{"formula": "A15 Mo₃Ga", "xc": "phonons alone in r2SCAN, at 300 K", "electron mean free path at 300 K [nm]": 5.5, "electron-phonon resistivity ρe-ph at T = 300 K [μΩ cm]": 25.57}